Compound, Symmetry, Theory, Mean electron mass [electron masses]
half-Heusler TiIrAs, F-43m, HSE, 0.32
tetragonal LiAgIn₂S₄, I-4, TASK, 0.31